Computed values

Task: estimate the RPBE-D3//r2SCAN+rVV10 result for aniline adsorbed on amorphous Al2O3 with 7.2 OH per nm² (coverage 0.90 per nm², intact) (remark: not checked against measurements; one small patch, and a learned potential made the glass; the surface is metastable, as it has a lower form).
Answer: adsorption energy (negative if bound) -1.39 eV

Task: estimate the CCSD(T)//ωB97X-D3(BJ) result for the gas-phase DEA reaction RuOBr + e⁻ → RuBr⁻ + O (remark: not checked against measurements; some of this molecule's thresholds have a large triples correction; a ground state's spin is unsure).
Answer: thermochemical threshold energy at 0 K 3.17 eV

Task: estimate the harmonic transition-state theory on rev-vdW-DF2 result for the elementary step SiClN(CH3)2* + * → SiN(CH3)2* + Cl* on NbSi2(10-12) with Si termination (remark: this method missed its lab check on barriers).
Answer: log10 of the forward rate constant in s⁻¹ (200 °C) 6.2, log10 of the forward rate constant in s⁻¹ (300 °C) 7.5, log10 of the forward rate constant in s⁻¹ (400 °C) 8.4 and log10 of the backward rate constant in s⁻¹ (300 °C, per site at unit coverages) 3.2

Task: estimate the CCSD(T)//ωB97X-D3(BJ) result for the gas-phase ion-pair formation e⁻ + TiCpBr → TiCp⁺ + Br⁻ + e⁻ (remark: not checked against measurements).
Answer: thermochemical threshold energy at 0 K 7.21 eV

Task: estimate the r2SCAN result for Si-site Er in zinc-blende GeSi (ordered model, charge +1, Er relaxed off the site) (remark: rough, as its electronic state depends on the k-points).
Answer: distance from Er to Ge (the nearest Ge among the neighbors of Er and of its starting site) 2.67 Å, distance from Er to Ge (the 2nd nearest Ge among the neighbors of Er and of its starting site) 2.70 Å and distance from Er to Ge (the 3rd to 4th nearest Ge among the neighbors of Er and of its starting site) 2.82 Å

Task: estimate the one-shot HSE06 on r2SCAN+rVV10 orbitals and geometries result for a slab model of the monoclinic ZrO2 (011) surface (P21/c, free-standing, 8 cation layers) (with 5 H2O taken up on each face per 38 Å² cell) (remark: the same calculation in r2SCAN+rVV10 missed its lab check).
Answer: surface energy (mean of both faces, relative to the crystal and free H2O at 0 K) -0.6 J/m2 and energy change from the bare film (per H2O taken up, negative if favorable) -0.978 eV

Task: estimate the HSE06-D3(BJ)//r2SCAN+rVV10 result for the reaction PH2* → PH* + H* (decomposition of an adsorbed fragment; the group's H moves to a surface C atom that is two bonds from its site) at two neighbouring top atoms (C-PH2 and bare C) on otherwise H-passivated 4H-SiC(000-1) (0.98 nm² cell) (remark: not checked against measurements).
Answer: reaction energy -0.99 eV

Task: estimate the CCSD(T) with measured sublimation enthalpies result for the reaction Zn(C2H5)2(g) + MoO2Cl2(g) → Mo(s) + ZnCl2(g) + C2H6(g) + 2 CO(g) + 2 H2(g).
Answer: reaction enthalpy at 298 K -0.01 eV